[r2SCAN+SOC] CaRh2Ge2 (space group I4/mmm), Na substituting for Ca, 1 in 5 (remark: doubtful: it includes the strain energy of another functional's geometry): substitution energy = 1.55 eV
[DFT-HSE06] ordered Si0.5Ge0.5 (space group P1, no. 1), gallium on the silicon site (Ga_Si) (site 6 of 7), 1 of 14 replaced (remark: doubtful: it includes the strain energy of another functional's geometry): substitution energy = 0.60 eV
[r2SCAN+D3(BJ)] RbKAuSb (space group Amm2, no. 38), silicon on the antimony site (Si_Sb) (10-fold site), 1 of 8 replaced: substitution energy = 1.80 eV
[DFT-PBEsol] ordered In0.5Ga0.5As (space group Pmm2, no. 25), phosphorus on the arsenic site (P_As) (next to 3 Ga and 1 In), 1 of 12 replaced: substitution energy = -0.05 eV
[DFT-r2SCAN] rhombohedral trinickel carbide, sulfur on the carbon site (S_C), 1 of 8 replaced: substitution energy = 0.20 eV
[DFT-r2SCAN] tricopper nitride (space group Pm-3m, no. 221), cadmium on the copper site (Cd_Cu), 1 of 24 replaced (remark: doubtful): substitution energy = 0.39 eV
[PET-OMat-S (machine-learned potential)] NbW3Se7Te (space group P3m1, no. 156), sulfur on the selenium site (S_Se) (site 4 of 7), 1 of 21 replaced (remark: doubtful: it includes the strain energy of another functional's geometry): substitution energy = -0.37 eV
[DFT-r2SCAN] V6Cr7 (space group R-3m, no. 166), zirconium on the vanadium site (Zr_V) (15-fold site), 1 of 24 replaced: substitution energy = 0.49 eV
[r2SCAN+rVV10] delafossite silver indium oxide, rhodium on the silver site (Rh_Ag), 1 of 7 replaced: substitution energy = 1.51 eV
[DFT (LDA)] Ti2Sn3Se10 (space group P-1, no. 2), antimony on the tin site (Sb_Sn) (site 2 of 2), 1 of 6 replaced (remark: doubtful: it includes the strain energy of another functional's geometry): substitution energy = 0.15 eV
[MACE-MPA-0 (machine-learned potential)] fcc metallic silver, ruthenium at a substitutional site (Ru_Ag), 1 of 27 replaced: substitution energy = 1.99 eV
[DFT-PBEsol] thortveitite-type dicalcium diarsenate (space group C2/m, no. 12), sulfur on the oxygen site (S_O) (site 1 of 3), 1 of 21 replaced (remark: doubtful: the cell's symmetry or starting geometry may have kept it from a lower structure): substitution energy = 3.31 eV
[PET-MAD-S 1.6 (machine-learned potential)] SrRuSn3 (space group I4mm, no. 107), lead on the tin site (Pb_Sn) (6-fold site), 1 of 15 replaced: substitution energy = 0.39 eV
[SevenNet-l3i5 (machine-learned potential)] pyrite-type GeN2, fluorine on the nitrogen site (F_N), 1 of 16 replaced: substitution energy = -2.13 eV
[PET-MAD-S 1.6 (machine-learned potential)] Sc2GeTe4 (space group C2/m), Pb substituting for Ge, 1 in 5: substitution energy = -0.82 eV
[DFT-HSE06] SrCa4O5 (space group C2/m), S substituting for O (next to 4 Ca and 2 Sr), 1 in 15: substitution energy = 2.86 eV
[SevenNet-0 (machine-learned potential)] Mg3ZnSi2O8 (space group P-3m1, no. 164), germanium on the silicon site (Ge_Si), 1 of 6 replaced: substitution energy = 3.30 eV
[mBEEF] SrAgBiSe3 (space group P21/m, no. 11), tin on the bismuth site (Sn_Bi), 1 of 4 replaced (remark: doubtful: it includes the strain energy of another functional's geometry): substitution energy = 0.42 eV
[DFT-PBEsol] YIn7 (space group Fm-3m, no. 225), thallium on the indium site (Tl_In) (next to 10 In and 2 Y), 1 of 28 replaced: substitution energy = 0.15 eV
[MACE-MPA-0 (machine-learned potential)] orthorhombic perovskite calcium zirconium trioxide, potassium on the zirconium site (K_Zr), 1 of 8 replaced: substitution energy = 10.71 eV
[MS-B86bl] PuZn2 (space group Fd-3m, no. 227), hafnium on the plutonium site (Hf_Pu), 1 of 8 replaced (remark: doubtful: it includes the strain energy of another functional's geometry): substitution energy = 0.39 eV
[r2SCAN+D3(BJ)-ATM] In3GaP2As2 (space group R3m, no. 160), antimony on the phosphorus site (Sb_P) (site 1 of 4), 1 of 12 replaced: substitution energy = 0.64 eV
[PET-OMAD-S (machine-learned potential)] In6GaTe4Se3 (space group Cm, no. 8), sulfur on the selenium site (S_Se) (site 3 of 3), 1 of 9 replaced (remark: doubtful): substitution energy = 0.04 eV
[DFT-PBEsol] Fe3Co4Al (space group P4/mmm, no. 123), manganese on the cobalt site (Mn_Co), 1 of 16 replaced: substitution energy = 0.46 eV
[DFT (LDA)] CsBi2Br7 (space group P-1, no. 2), lead on the bismuth site (Pb_Bi) (site 2 of 2), 1 of 8 replaced (remark: doubtful: it includes the strain energy of another functional's geometry): substitution energy = 0.58 eV
[DFT-r2SCAN] A15 Ta3Sn, chromium on the tin site (Cr_Sn), 1 of 8 replaced: substitution energy = 0.80 eV
[SevenNet-0 (machine-learned potential)] tungsten hemicarbide (space group Pbcn, no. 60), vanadium on the tungsten site, 1 of 16 replaced: substitution energy = -0.65 eV
[SevenNet-0 (machine-learned potential)] In5Al3N8 (space group Pm), O substituting for N (site 1 of 6), 1 in 16: substitution energy = -2.82 eV
[SevenNet-0 (machine-learned potential)] FePt3 (space group P4/mmm, no. 123), chromium on the platinum site (Cr_Pt) (site 2 of 2), 1 of 24 replaced: substitution energy = -0.43 eV
[MACE-MPA-0 (machine-learned potential)] VSiC2 (space group P3m1), Bi substituting for Si (site 2 of 3), 1 in 12: substitution energy = 3.39 eV
[optB86b-vdW] SrB2PtO6 (space group R-3), Co substituting for B, 1 in 8 (remark: doubtful: it includes the strain energy of another functional's geometry): substitution energy = 4.67 eV
[DFT-HSE06] TaIr (space group I41/amd, no. 141), niobium on the tantalum site (Nb_Ta), 1 of 18 replaced: substitution energy = 0.17 eV